Calculated properties

Calculations on LaMgPt2 [R-3m] with r²SCAN yield an elastic tensor component C11 of 150 GPa, an elastic tensor component C12 of 65.2 GPa, an elastic tensor component C13 of 75.9 GPa, an elastic tensor component C33 of 116 GPa, an elastic tensor component C44 of 37.7 GPa and an elastic tensor component C14 of -0.9 GPa. With r2SCAN+rVV10, we obtain for Cs₃SbS₄·H₂O [P2₁/c] an elastic tensor component C46 of -1.5 GPa. Calculations on InMnTeO₆ [Pc] with r2SCAN+U yield an elastic tensor component C44 of 82.7 GPa, an elastic tensor component C55 of 82.6 GPa, an elastic tensor component C66 of 123 GPa, an elastic tensor component C15 of 3.6 GPa, an elastic tensor component C25 of 2.9 GPa and an elastic tensor component C35 of -13.3 GPa. With r²SCAN, we obtain for RhFe₄Ta [F4̄3m] an elastic tensor component C11 of 287 GPa, an elastic tensor component C12 of 146 GPa and an elastic tensor component C44 of 102 GPa. With r²SCAN, we obtain for Si2(CN2)N2 [Aea2] (remark: elastically unstable) an elastic tensor component C11 of 174 GPa, an elastic tensor component C12 of 113 GPa, an elastic tensor component C13 of 25.5 GPa, an elastic tensor component C22 of 471 GPa, an elastic tensor component C23 of 59.7 GPa and an elastic tensor component C33 of 217 GPa. With r2SCAN+rVV10, we obtain for TiKPSe₅ [C2/m] an elastic tensor component C46 of -0.2 GPa. Calculations on ZnTbRbTe₃ [Cmcm] with r2SCAN+rVV10 yield an elastic tensor component C11 of 60.4 GPa, an elastic tensor component C12 of 14.2 GPa, an elastic tensor component C13 of 9.4 GPa, an elastic tensor component C22 of 28.0 GPa, an elastic tensor component C23 of 10.1 GPa and an elastic tensor component C33 of 69.7 GPa. With r²SCAN, we obtain for TiP₄ [C2/c] an elastic tensor component C44 of 29.9 GPa, an elastic tensor component C55 of 58.6 GPa, an elastic tensor component C66 of 108 GPa, an elastic tensor component C15 of 19.4 GPa, an elastic tensor component C25 of -3.2 GPa and an elastic tensor component C35 of 27.9 GPa. Calculations on Ni2ScGeO6 [P1] with r2SCAN+U yield an elastic tensor component C24 of 0.5 GPa, an elastic tensor component C25 of -21.4 GPa, an elastic tensor component C26 of -2.7 GPa, an elastic tensor component C34 of 4.7 GPa, an elastic tensor component C35 of -6.2 GPa and an elastic tensor component C36 of 2.0 GPa. Calculations on C8H6Br2Cu2N4 [P21/c] with r2SCAN+rVV10 yield an elastic tensor component C44 of 12.4 GPa, an elastic tensor component C55 of 9.1 GPa, an elastic tensor component C66 of 22.0 GPa, an elastic tensor component C15 of -3.5 GPa, an elastic tensor component C25 of -0.6 GPa and an elastic tensor component C35 of -6.0 GPa. With r2SCAN+rVV10, we obtain for CsSH [I4/m] an elastic tensor component C11 of 34.8 GPa, an elastic tensor component C12 of 7.4 GPa, an elastic tensor component C13 of 10.9 GPa, an elastic tensor component C33 of 37.9 GPa, an elastic tensor component C44 of 12.0 GPa and an elastic tensor component C66 of 9.1 GPa. Calculations on In₄PtIrY₂ [Amm2] with r²SCAN yield an elastic tensor component C11 of 119 GPa, an elastic tensor component C12 of 100 GPa, an elastic tensor component C13 of 74.4 GPa, an elastic tensor component C22 of 150 GPa, an elastic tensor component C23 of 78.8 GPa and an elastic tensor component C33 of 151 GPa.